Calculated properties

compound	space group	case	functional	result
hcp Ir	#194	at 10 gigapascals	TPSS	average DOS within approximately ±0.2 eV of the Fermi level 1.132 states/eV per atom
Sn2Si3C4Ge	#156	-	PBEsol	average DOS within approximately ±0.2 eV of the Fermi level 0.160 states/eV per atom
NbHfSiGe	#47	lattice parameters set to NbTiSiGe values	PBEsol	average DOS within approximately ±0.2 eV of the Fermi level 0.532 states/eV per atom; average Fermi velocity 5.437 10⁵ m/s
Ni6Ge2P	#189	biaxially strained by -1% in the (0001) plane	WC	average DOS within approximately ±0.2 eV of the Fermi level 0.232 states/eV per atom